Simulation summary

With r²SCAN, we obtain for Ir2Sc5Sn4 [Pbam] a volume of 20.5 Å³ per atom.
Calculations on YFeGe2 [Pnma] with r²SCAN yield a nearest neighbours (Fe–Ge) of 2.39 Å and a nearest neighbours (Y–Ge) of 2.97 Å.
Calculations on BaHf2CuAs4 [Cmcm] with r²SCAN yield a states at the Fermi level of 0.31 per eV per atom.
Calculations on Ga2MgO8V3 [C2/m] with r2SCAN+U yield a quadrupole coupling size (Ga) of 3.17 MHz and a highest NQR line (Ga) of 1.81 MHz.
With r²SCAN, we obtain for H2K2O5Ru [P212121] an electrons per atom (filled shells, K 3p) of 6.0, a band centre from the valence band top (filled shells, K 3p) of -12.19 eV, an electrons per atom (filled shells, Ru 4d) of 5.4, a band centre from the valence band top (filled shells, Ru 4d) of -4.84 eV, an electrons per atom (filled shells, O 2p) of 4.9 and a band centre from the valence band top (filled shells, O 2p) of -3.11 eV.
With r²SCAN, we obtain for ScHfAg6 [Pmm2] a mean Bader basin volume (Sc) of 11.3 Å³, a mean Bader basin volume (Hf) of 14.6 Å³ and a mean Bader basin volume (Ag) of 19.7 Å³.
Calculations on YRhSi [P4/nmm] with r²SCAN yield a states at the Fermi level per eV per atom of its element (Y 4d) of 0.64, a states at the Fermi level per eV per atom of its element (Rh 4d) of 0.21 and a states at the Fermi level per eV per atom of its element (Si 3p) of 0.25.
Calculations on Ca2LaRuO6 [P21/c] with HSE06 yield a calculated band gap of 2.86 eV.
Calculations on Al3N4Ti [Pm-3m] with r²SCAN yield a unscreened plasma energy of free electrons of 4.58 eV, a lowest plasmon of 1.87 eV, a width of clear window above plasmon of 2.02 eV, a sunlight absorbed by an opaque piece of 48 %, a daylight through a 10 nm film of 97 % and a mean interband ε2 from 800 to 2500 nm of 0.09.
With r²SCAN, we obtain for La2Ni2Al [Cmmm] a states at the Fermi level of 0.63 per eV per atom.
With r2SCAN+rVV10 shifted to the HSE06 gap, we obtain for Br2Ca2CuO2 [I4/mmm] a refractive index at 589 nm (across c) of 2.17 and a refractive index at 589 nm (along c) of 1.87.
Calculations on Ca2Ni3Si5 [Ibam] with r²SCAN yield an interband ε2 (3 eV) of 12 and an interband ε2 (5 eV) of 9.1.
Calculations on Au8GaSb2 [C2/m] with r²SCAN yield an absorption of a small sphere in water (400 to 700 nm) of 16 μm²/μm³ and an absorption of a small sphere in water (700 to 1350 nm) of 3.2 μm²/μm³.
With r2SCAN+U, we obtain for O8P2V3 [P21/c] an electrons per atom (filled shells, V 3d) of 3.4, a band centre from the valence band top (filled shells, V 3d) of -1.13 eV, an electrons per atom (filled shells, P 3p) of 1.0, a band centre from the valence band top (filled shells, P 3p) of -8.24 eV, an electrons per atom (filled shells, O 2p) of 5.1 and a band centre from the valence band top (filled shells, O 2p) of -5.98 eV.
Calculations on Ca2NbMoO6 [C2/m] with r2SCAN+U yield a mean electron effective mass of 0.95 electron masses.
Calculations on A-site-ordered perovskite Al4Mn3O12Y with r2SCAN+U yield a gap slope with pressure of 14.6 meV/GPa, a calculated gap slope with log volume of -3.35 eV, a calculated least direct gap slope with log volume of -3.30 eV, a log moment slope with log volume of 0.26 and a hydrostatic bulk modulus of 229 GPa.
Calculations on BiMg2O6V [Cmcm] with r²SCAN yield an electron mass (along c) of 0.92 m_e, an electron mass (along a) of 1.7 m_e and an electron mass (along b) of 24 m_e.
Calculations on AuF6HK2 [P-1] with r²SCAN yield an electrons per atom (filled shells, K 3p) of 6.0, a band centre from the valence band top (filled shells, K 3p) of -9.84 eV, an electrons per atom (filled shells, Au 5d) of 8.6, a band centre from the valence band top (filled shells, Au 5d) of -2.46 eV, an electrons per atom (filled shells, H 1s) of 0.3 and a band centre from the valence band top (filled shells, H 1s) of -4.96 eV.
With HSE06, we obtain for As2FeRuV2 [Pm] a calculated band gap of 1.22 eV.
With r2SCAN+U, we obtain for Br6KNaU [P-31c] a magnetisation of 0.069 T.
Calculations on LiV2O3(PO4) [P21] with r2SCAN+U yield an other spins edge below the valence band top of 1.49 eV and an other spins edge above the conduction band bottom of 0.89 eV.
With r2SCAN+U, we obtain for CaO8PuV2 [I-4m2] a field gradient Vzz (Ca) of 1.84 ×10²¹ V/m², a field gradient's asymmetry (Ca) of 0.16, a quadrupole coupling size (Ca) of 1.81 MHz and a highest NQR line (Ca) of 0.388 MHz.
Calculations on F6Hg4O [P63mc] with r²SCAN yield a formation energy of -1.40 eV per atom.
With r2SCAN+rVV10 shifted to the HSE06 gap, we obtain for C24H20AsI [I-4] an onset of direct absorption at 1 per μm of 3.12 eV, a calculated onset above band gap of 0.01 eV, an onset of direct absorption at 10 per μm of 3.55 eV, a direct absorption at 589 nm of 0.00 per μm and an efficiency of an ideal solar cell 0.5 μm thick by direct absorption of 3.3 %.
With r2SCAN+U, we obtain for Sr3CaCu2O6 [Cm] a largest spin moment within a sphere of 0.54 μB and a best other order less best altermagnet of -94 meV per magnetic atom.
Calculations on IrPt3 [P4/nmm] with r²SCAN yield a mean Bader basin volume (Ir) of 14.2 Å³ and a mean Bader basin volume (Pt) of 15.3 Å³.
With r²SCAN, we obtain for CoMgSi2 [Cmcm] a shear modulus of 72.1 GPa, a Young's modulus of 179 GPa, a Poisson ratio of 0.25, a density of 4.26 g/cm³, a hydrostatic bulk modulus of 113 GPa and a universal anisotropy index of 1.9.
Calculations on Mg4Ag2Ga [R-3m] with r²SCAN yield a width of hyperbolic range of 0.00 eV and a mean interband ε2 from 800 to 2500 nm of 50.
With r²SCAN, we obtain for InPdSrZn2 [Imm2] a quadrupole coupling size (Pd) of 51.0 MHz, a highest NQR line (Pd) of 13.7 MHz, a field gradient Vzz (In) of -6.01 ×10²¹ V/m², a field gradient's asymmetry (In) of 0.61, a quadrupole coupling size (In) of 112 MHz and a highest NQR line (In) of 18.1 MHz.
Calculations on MgGa4Al [P6/mmm] with r²SCAN yield a nearest neighbours (Ga–Ga) of 2.63 Å and a nearest neighbours (Mg–Al) of 2.93 Å.
Calculations on AuCa4InPb2 [R-3m] with r²SCAN yield an interband ε2 (3 eV) of 6.8 and an interband ε2 (5 eV) of 5.1.
Calculations on Cm2TeI2 [R-3m] with r2SCAN+rVV10 yield a nearest neighbours (Cm–Te) of 3.04 Å and a nearest neighbours (Cm–I) of 3.19 Å.